Computed values

formula; space group; method; E_mix (ref. Ag2HgGeS3Te and Ag2HgSiS3Te, both Cm) [meV/atom]
monoclinic ordered Ag2HgSi0.5Ge0.5S3Te; #6; PBEsol; 0.778